DFT results

tetragonal Fe7Co4Ni3 (P4/mmm, #123), zinc substitutional on iron (ZnFe) (site 3 of 4), dopant: Zn, 14.3% / DFT (r2SCAN) / D(E) averaged from about 0.4 eV below to about 0.4 eV above EF 0.658 states/eV per atom / electron spin polarization in an energy window around EF -58.18 % / net spin magnetization integrated over the cell 27.07 μ_B / maximum local spin moment 3.112 μ_B
trigonal Ti3MoAl2N2 (P3m1, #156), boron substitutional on nitrogen (BN) (next to 6 Ti), 1 out of 8 / DFT-PBE / D(E) averaged from about 0.4 eV below to about 0.4 eV above EF 0.503 states/eV per atom